First-principles data

The Si_{B}–Si_{B} center in c-BN (charge +1, spin 1/2, about C2v symmetry, nucleus: B with 4 N at 1.53 to 1.58 Å, 2.55 Å from the atom with the most spin, mean of 2 alike) was studied in DD-PBE0 on HSE06 geometries, where its a_iso(¹¹B) equals 7.98 MHz, its dipolar hyperfine coupling T of ¹¹B (A∥ = a_iso + 2T) equals 1.52 MHz, its ¹¹B nuclear quadrupole coupling eQV_zz/h equals -0.51 MHz and its net spin within the atom's Voronoi cell equals 0.036 electrons.